Simulation summary

## InGaAlSb₃ (Cm), +3% uniaxial strain along [001]
SevenNet-0 (machine-learned potential) results
remark: without LO-TO splitting
ω_max(Γ): 280 cm⁻¹

## Fe₃PtO (Pm3̄m), spins parallel
hybrid DFT (HSE06) results
calculated energy band gap: 0.0 eV